Computed values

AuGe<sub>3</sub>La<sub>5</sub> (P-62m), 197Au Mössbauer spectroscopy / r2SCAN meta-GGA / Au quadrupole splitting -0.59 mm/s / principal EFG component V<sub>zz</sub> at the Au site -5.53 ×10²¹ V/m² / η<sub>Q</sub>(Au) 0.00
AuGa<sub>3</sub>V<sub>12</sub> (Pmmm), 197Au Mössbauer spectroscopy / r2SCAN meta-GGA / Au quadrupole splitting 0.54 mm/s / principal EFG component V<sub>zz</sub> at the Au site 4.56 ×10²¹ V/m² / η<sub>Q</sub>(Au) 0.85
IrRhSr<sub>2</sub> (Cm), 193Ir Mössbauer spectroscopy / r2SCAN+rVV10 / Ir quadrupole splitting 2.38 mm/s / principal EFG component V<sub>zz</sub> at the Ir site 15.1 ×10²¹ V/m² / η<sub>Q</sub>(Ir) 0.36
CrIrAl5 (P4/mmm), 193Ir Mössbauer spectrum / r2SCAN meta-GGA / Ir quadrupole splitting 2.13 mm/s / principal EFG component V<sub>zz</sub> at the Ir site 13.8 ×10²¹ V/m² / η<sub>Q</sub>(Ir) 0.00
Ag<sub>4</sub>AuBa<sub>2</sub>Zn<sub>3</sub> (P-4m2), 197Au Mössbauer spectroscopy / r2SCAN meta-GGA / Au quadrupole splitting 1.28 mm/s / principal EFG component V<sub>zz</sub> at the Au site 12.1 ×10²¹ V/m² / η<sub>Q</sub>(Au) 0.00
CoIrNi<sub>2</sub>Rh (P2<sub>1</sub>/m), 193Ir Mössbauer spectroscopy / r2SCAN meta-GGA / Ir quadrupole splitting 0.74 mm/s / principal EFG component V<sub>zz</sub> at the Ir site 4.76 ×10²¹ V/m² / η<sub>Q</sub>(Ir) 0.20
CaIrLa<sub>3</sub> (P2<sub>1</sub>), 193Ir Mössbauer spectroscopy / r2SCAN meta-GGA / Ir quadrupole splitting 4.26 mm/s / principal EFG component V<sub>zz</sub> at the Ir site 25.4 ×10²¹ V/m² / η<sub>Q</sub>(Ir) 0.73
VCr3Ir4 (I4/mmm), 193Ir Mössbauer spectrum / r2SCAN meta-GGA / Ir quadrupole splitting 1.57 mm/s / principal EFG component V<sub>zz</sub> at the Ir site 10.2 ×10²¹ V/m² / η<sub>Q</sub>(Ir) 0.13
Fe<sub>6</sub>IrPt (P4/mmm), 193Ir Mössbauer spectroscopy / r2SCAN meta-GGA / Ir quadrupole splitting 0.95 mm/s / principal EFG component V<sub>zz</sub> at the Ir site 6.13 ×10²¹ V/m² / η<sub>Q</sub>(Ir) 0.00
Ti3PdAu (I4mm), 197Au Mössbauer spectrum / r2SCAN meta-GGA / Au quadrupole splitting -2.55 mm/s / principal EFG component V<sub>zz</sub> at the Au site -24.1 ×10²¹ V/m² / η<sub>Q</sub>(Au) 0.00
AuK<sub>2</sub>NbSe<sub>4</sub> (Fddd), 197Au Mössbauer spectroscopy / r2SCAN+rVV10 / Au quadrupole splitting -1.41 mm/s / principal EFG component V<sub>zz</sub> at the Au site -13.3 ×10²¹ V/m² / η<sub>Q</sub>(Au) 0.12
Ga<sub>2</sub>IrMg<sub>8</sub> (C2/m), 193Ir Mössbauer spectroscopy / r2SCAN meta-GGA / Ir quadrupole splitting -1.72 mm/s / principal EFG component V<sub>zz</sub> at the Ir site -11.1 ×10²¹ V/m² / η<sub>Q</sub>(Ir) 0.17